Computed values

regular Si–Si bond with a single additional F atom, near the SiO2/unstrained Si0.5Ge0.5(001) interface, within Si0.5Ge0.5, 0.7 Å from interface no. 2 / HSE06 (remark: one site in one model; shallow levels aren't counted; the passivant doesn't stay bonded at the defect) / stable charge with the Fermi level at the VBM of Si0.5Ge0.5: 1 e / stable charge with the Fermi level at the CBM of Si0.5Ge0.5: -1 e